DFT results

Formula	Symmetry	Case	Theory	Remark	Result
an O vacancy near the interface of Si2N2O on Si(001)	-	1.8 Å into the amorphous Si2N2O from interface 2, at a site bonded to 2 Si	TASK	one site in one model; one charge is only metastable; a lower state of another sort isn't counted; the same calculation in HSE06 missed its lab check	E(+2/+1) − EV, with EV of Si -0.36 eV
bare Cu(111) surface	-	surface Cu atom (bonded to 9 Cu, and to C and W of the adsorbate; 0.1 Å above the adsorbate-free surface's top heavy atom; one of 2 alike) beside reacted W(CO)6 (split into C5O5W (on Cu) and CO (on Cu)), adsorption density 1.14 nm⁻²	r2SCAN+rVV10	other products may be lower	Cu-Cu bond length (min) 2.51 Å; longest Cu–Cu bond 2.55 Å; Cu(surface)-C(adsorbate) bond distance 2.45 Å; Cu(surface)-W(adsorbate) bond distance 2.76 Å
hydroxylated m-ZrO₂(1̄11) surface (4.5 bridging OH/nm²)	-	reaction O-H* + HfCp(OMe)3 → O-Hf(C5H5)(OMe)2* + MeOH (HfCp(OMe)3 = (cyclopentadienyl)trimethoxohafnium), slab cell with a surface area of 1.33 nm²	rev-vdW-DF2//r2SCAN+rVV10	not checked against measurements	final-state energy with products adsorbed, relative to reactants at infinite separation -2.61 eV; ΔE, separated reactants → separated products -2.16 eV; E_des of the gaseous product 0.45 eV
wurtzite gallium nitride	-	P hopping between interstitial positions, path: the lowest for long-range travel within one plane, charge +3	HSE06	not checked against measurements	ΔP_min, lowest principal value of the transition-state elastic dipole tensor less the orientational average of the ground-state one (P > 0 for expansion) -15.6 eV; middle principal value of the elastic dipole difference between the transition state and the orientational average of the ground state, positive for expansion 5.5 eV; ΔP_max, largest principal elastic dipole of the transition state after subtracting the orientation-averaged ground-state dipole (positive for dilatation of the crystal) 19.0 eV
amorphous In-Ga-Zn oxide (In:Ga:Zn = 1:3:2)	-	O atom (bonded to 2 Ga and 1 Zn at 1.88 to 2.04 Å), defect-free, quenched sample 5	r2SCAN	such values missed their lab check; a learned potential made the glass	oxygen-17 quadrupolar coupling C_Q 3.14 MHz; quadrupole asymmetry parameter η 0.48
atomic C adlayer on N-terminated ε-TaN(101̄1)	-	lateral cell area: 1.12 nm²	r2SCAN+rVV10//rev-vdW-DF2	not checked against measurements	average formation energy per adsorbate at a coverage of 0.9 nm⁻², relative to gas-phase CH₄ and H₂ 1.89 eV; average formation energy per adsorbate at a coverage of 3.6 nm⁻², relative to gas-phase CH₄ and H₂ 2.01 eV
ferroelectric lithium niobate	R3c	substitutional Al impurity at the Li site (Al_Li)	HSE06	-	zero-phonon line (ZPL) for hole capture at q = +1 4.59 eV; Franck–Condon shift for hole capture at charge +1 0.74 eV; mean phonon energy ħω for hole capture at q = +1 88 meV; Huang–Rhys factor S (lower bound, hole capture, q = +1) 8.4; classical activation barrier to radiationless hole capture at a centre of charge +1 5.02 eV; luminescence band maximum for radiative capture of a hole by the defect with charge +1 3.85 eV
reaction Al(N(CH3)2)2I* → Al(N(CH3)2)I* + N(CH3)2* on Al-terminated θ-CuAl2(001)	-	-	harmonic transition-state theory on optB88-vdW//rev-vdW-DF2	the same calculation in rev-vdW-DF2 missed its lab check on barriers	log10 of the forward rate constant in s⁻¹ at 200 °C 4.4; log10 of the forward rate constant in s⁻¹ at 300 °C 6.1; log10 of the forward rate constant in s⁻¹ at 400 °C 7.2; log10 kb (s⁻¹ per site, unit coverages) at 300 °C 6.4; base-10 logarithm of the reactive sticking coefficient at 300 °C 0.0
Ti + Rb system (two neutral atoms in free space)	-	lowest-lying state found, taken as positive with the positive pole at Rb	scalar-relativistic r2SCAN	-	electric dipole moment at an internuclear distance of 1.2 Å -0.11 D; electric dipole moment at an internuclear distance of 1.3 Å -0.06 D; electric dipole moment at an internuclear distance of 1.4 Å 0.26 D; electric dipole moment at an internuclear distance of 1.5 Å 0.70 D; electric dipole moment at an internuclear distance of 1.6 Å 1.25 D; electric dipole moment at an internuclear distance of 1.8 Å 2.53 D
dimolybdenum nitride (Mo₂N)	I4₁/amd	vacancy-assisted Al migration, replacing molybdenum, with a molybdenum-site vacancy as its partner	r2SCAN	this method missed its lab check; the host's order may not be its lowest; the perfect host can distort, which makes this less sure; may not be converged with the cell's size	diffusion activation energy at constant vacancy concentration 2.77 eV
step NH₃* + Cl* → NH₂* + HCl* on the Ni-terminated δ-Ni₂Si(100) surface (axis setting b < a < c)	-	-	harmonic transition-state theory on r2SCAN+rVV10//rev-vdW-DF2	the same calculation in rev-vdW-DF2 missed its lab check on barriers	log10(kf/s⁻¹) at 200 °C, per site at unit coverages -1.7; log10(kf/s⁻¹) at 300 °C, per site at unit coverages 0.7; log10(kf/s⁻¹) at 400 °C, per site at unit coverages 2.4; log10 kb (s⁻¹ per site, unit coverages) at 300 °C 10.7
bare bixbyite Y2O3(111)	-	ligand transfer O* + SOCl2 → O-SOCl* + Cl*, which hands Cl to a top Y atom (originally bonded to 5 O), 1.94 nm² cell	ωB97M-V//r2SCAN+rVV10	not checked against measurements	adsorption energy of the unreacted molecule (negative = exothermic) -1.23 eV; reaction energy with the separated reactants as the zero of energy -2.14 eV
a-Al₂O₃ slab with 7.2 surface OH per nm²	-	reaction O-[C4H12NSi]* + WF6 → O-WF5* + [C4H12NSi]F at a full inhibitor layer of bis(dimethylamino)dimethylsilane (bound by SiMe2(NMe2)2 + H* → SiC4H12N* + C2H7N; 1.8 per nm²), less one molecule per cell,, slab cell with a surface area of 1.11 nm²	HSE06-D3(BJ)//r2SCAN+rVV10	not checked against measurements; one patch of a glass that a learned potential made; other bonds change too; the slab has a lower form	final-state energy with products adsorbed, relative to reactants at infinite separation -1.34 eV; ΔE, separated reactants → separated products -0.66 eV
bare AlN (101̄0) substrate	-	F atom (bonded to Al of the surface; one of 2 alike) of reacted WF6 (split into F4W (on Al and N) and 2 × F (on Al)), adsorption density 1.08 nm⁻²	PBEsol ΔSCF on r2SCAN+rVV10 geometries	not checked against measurements; other products may be lower	ΔEB(F 1s) relative to W-bonded F in WF₆ gas -4.55 eV
B1-phase AlN with Ca occupying 25% and Hf occupying 25% of cation sites	-	relaxed lattice parameters and positions (zero stress), one Al₂₄Ca₁₂Hf₁₂N₄₈ SQS, no configurational averaging	HSE06 on r2SCAN+rVV10 geometries	this method missed its lab check	calculated E_gap (counting any defect levels) 2.65 eV
the aqueous cleavage of the Si-H bond of Si(GeH3)3-H (a cluster model of SiGe) by HF	-	3 further explicit waters, etchant at 1 mol/L, associative path	r2SCAN-D4/SMD//B3LYP-D4	this method missed its lab check	effective activation Gibbs energy at 25 °C (maximum rise above the lowest preceding minimum, reactants included) 81.5 kJ/mol; log10(k_Eyring/s⁻¹) per bond at 25 °C with 1 mol/L etchant -1.5
amorphous SiO2 with 4.1 OH per nm²	-	tetrakis(dimethylamido)zirconium adsorbed on a full inhibitor layer of (dimethylamino)trimethylsilane (bound by SiMe3(NMe2) + H* → SiC3H9* + C2H7N; 2.8 per nm²), less one molecule per cell,, 1.45 nm² cell, gas at 10 Pa	transition-state theory on r2SCAN+rVV10	not checked against measurements; one patch of a glass that a learned potential made; the slab has a lower form; with estimated vibrations	common logarithm of the fraction of sites occupied by the intact molecule at equilibrium at 250 °C, disregarding reactions -8.5
melt-quenched amorphous InGaZnO₄ (quench rate 3 K/ps)	-	Zn atom (with a share of the trapped electrons; neighbours O at 1.97, 1.99 and 2.17 Å; nearest metal Ga at 2.66 Å; 1.49 Å from the defect) at an O vacancy (charge 0; the missing O was bonded to 1 Ga and 2 Zn; nearest metals Zn at 1.5 Å, Ga at 1.7 Å, Zn at 1.9 Å, Zn at 3.2 Å and Zn at 3.5 Å)	r2SCAN	not checked against measurements; a learned potential made the glass; with the core hole its sign may differ	initial-state ΔBE(Zn 1s) vs. the Zn mean in the defect-free film 0.62 eV; defect-induced initial-state shift in the Zn 1s binding energy of the same atom 0.86 eV
acidic hydrolysis of the SiC or SiCO cluster model Si(OH)₃-C(SiH₃)₃ at its Si–C bond by H₃O⁺ in the aqueous phase	-	3 extra explicit H2O, [etchant] = 1 M, associative pathway	PBE0-D3(BJ)/SMD//B3LYP-D4	this method missed its lab check; probably too high, as the hydronium must stay beside the bond	free energy of the pre-reaction complex with respect to the isolated reactants at 25 °C 22.9 kJ/mol; Gibbs free energy of the first transition state (Si-O bond formation) relative to the separated reactants at 25 °C 96.8 kJ/mol; Gibbs free energy of TS2 (Si–C bond cleavage with 3 H transfers) relative to the separated reactants at 25 °C 169.0 kJ/mol; relative free energy of the product complex (PC) at 25 °C, with the sum of the isolated reactants set to zero -32.7 kJ/mol
electron-impact cracking of BCl₂(PH₃) gas to BCl(PH₃)⁺ + Cl + 2e⁻	-	-	r2SCAN-D4//ωB97X-D3(BJ)	not checked against measurements	0 K thermochemical limit for the reaction 11.36 eV
an adlayer of EtCp on Al/Ni-terminated NiAl(110)	-	0.94 nm² cell	rev-vdW-DF2	-	Φ at 1.1 adsorbates per nm² 3.99 eV; average net Bader charge on each adsorbate at 1.1 nm^-2 -0.91 e; Φ at 2.1 adsorbates per nm² 3.63 eV; average net Bader charge on each adsorbate at 2.1 nm^-2 -0.80 e; Φ at 3.2 adsorbates per nm² 3.60 eV; average net Bader charge on each adsorbate at 3.2 nm^-2 -0.74 e
beta-silicon nitride	-	substitutional Mg impurity at the Si site (Mg_Si), charge -1, spin 1/2, about Cs symmetry, nucleus: N with 3 Si at 1.74 to 1.77 Å, 2.85 Å from the atom with the most spin, mean of 2 alike	HSE06	-	¹⁴N Fermi contact hyperfine constant 5.72 MHz; b(¹⁴N) in A∥ = a + 2b 4.65 MHz; CQ(¹⁴N) -1.55 MHz; η 0.08; Voronoi spin population of the atom 0.080 electrons; s-orbital spin population in the atom's PAW sphere 0.003 electrons
5-layer stack of BN in Ab Bc Ca Ac Ca stacking	-	bottom-up stacking notation, uppercase anions	r2SCAN+rVV10	-	lattice const. (fixed to the 1L value) 2.498 Å
zincblende gallium arsenide	-	substitutional S impurity at the As site (S_As), defect charge +1, carrier-phonon scattering not included	r2SCAN + T-matrix and Boltzmann transport	this method missed its lab check on dopants that give free carriers; the defect's scattering is probably a little low	critical defect concentration for a 10% drop in κL at room temperature 6.1e+19 per cm³; critical defect concentration for a 50% drop in κL at room temperature 9.3e+20 per cm³
amorphous indium gallium zinc oxide with an atomic ratio of In:Ga:Zn = 3:1:2	-	O atom (bonded to 1 Ga and 3 Zn; 3.95 Å from the defect) at interstitial H (charge -1; as a hydroxyl; nearest metals Zn at 2.3 Å, Zn at 2.5 Å, In at 2.6 Å, In at 2.6 Å and In at 2.9 Å)	r2SCAN	such values missed their lab check; a learned potential made the glass; it may ionize in a larger cell; metals trap two of the electrons, and in HSE06 such forms are almost never as stable as charge +1	oxygen-17 quadrupolar coupling C_Q 1.02 MHz; quadrupole asymmetry parameter η 0.76
gadolinium and titanium co-doped monoclinic ZrO₂ (P21/c) on 12.5% and 6.25% of cation sites respectively, with 3.12% of O sites vacant for charge compensation	-	relaxed lattice parameters and positions (zero stress), one Zr₂₆Gd₄Ti₂O₆₂ SQS, no configurational averaging	r2SCAN+rVV10	-	tr(ε^S)/3 (static, relative) 21.3; smallest principal component of the clamped static dielectric tensor 16.8; intermediate principal low-frequency dielectric constant at constant strain, ionic plus electronic 21.5; highest principal static relative permittivity at constant strain 25.5
P42/nmc-phase HfO₂ whose cation sites are 3.12% Ta and whose anion sites are 1.56% N	-	relaxed lattice parameters and positions (zero stress), one Hf₃₁TaO₆₃N SQS, no configurational averaging	PBEsol	the same calculation in r2SCAN+rVV10 missed its lab check; the tetragonal cell is distorted, and is tetragonal only on average	energy difference from the polar Pca2_1 phase, E − E(Pca2_1) 70.5 meV per formula unit
interstitial H in non-crystalline In-Ga oxide of metal ratio In:Ga = 1:5	-	H attached to Ga at a distance of 1.57 Å, q = -1, no O closer to H than the one at 2.44 Å	r2SCAN	a learned potential made the glass; this method's wavenumbers just missed their lab check	highest harmonic wavenumber of H 1847 cm^-1; Bader charge of the hydrogen atom -0.44 e
clean (100) surface of TiN	-	WCl5 adsorbed on a full inhibitor layer of bis(dimethylamino)dimethylsilane (bound by SiMe2(NMe2)2 → SiC4H12N* + C2H6N*; 1.1 per nm²), 1.78 nm² surface unit cell, gas-phase pressure of 10 Pa	transition-state theory on r2SCAN+rVV10	not checked against measurements; with estimated vibrations	common logarithm of the fraction of sites occupied by the intact molecule at equilibrium at 400 °C, disregarding reactions 0.0
interstitial N at the coincidence interface of NiAl(110) with O-terminated α-quartz SiO2(0001)	-	one solute atom per 1.74 nm², matched at 15:8 surface cells, rotated by 30°, SiO2 strained by 2.9% and 0.8%	PBEsol	not checked against measurements; an idealized interface, with no sites tried inside the SiO2; the partner has distorted	E_seg,min (bulk interstitial reference in NiAl, negative = bound) -2.57 eV
gas-phase dissociative electron attachment e⁻ + NiCp → Ni⁻ + Cp	-	-	PBE0-D3(BJ)//ωB97X-D3(BJ)	not checked against measurements	0 K thermochemical limit for the reaction 1.69 eV
third intermediate in the aqueous cleavage of the Si-N bond of Si(NH2)3-NHSi(NH2)3 (a cluster model of silicon nitride) by HF2⁻	-	3 further explicit waters, etchant at 1 mol/L, associative path; at this point: adduct	B3LYP-D4/C-PCM	-	Si-N bond distance (bond to the leaving group) 2.047 Å; Si–F bond distance (new bond) 1.729 Å; angle subtended at the central atom by the added group and the leaving group 177 deg